Computed values

PBEsol+SOC run on Fe2Co3Ge (P-3m1, #164) finished: magnetization M = 1.67 μ_B/atom
GGA-PBEsol run on BaIr (R-3m) (remark: doubtful) finished: magnetization M = 0.19 μ_B/atom
GGA-PBEsol run on Ti2Ag5Au (Cmmm, #65) finished: magnetization M = 0.12 μ_B/atom
HSE12 run on Fe3GaSb2 (P6/mmm, #191) finished: magnetization M = 0.00 μ_B/atom